First-principles data

Formula  System  Method  Remark  Energy change on adsorption of the intact molecule (negative if bound) [eV]
clean (110) surface of tungsten  tetrakis(dimethylamido)hafnium adsorbed on a full inhibitor layer of benzenethiol (bound by PhSH → C6H5* + S* + ½ H2; 2.0 per nm²), 1.48 nm² cell  r2SCAN+rVV10  not checked against measurements  -1.01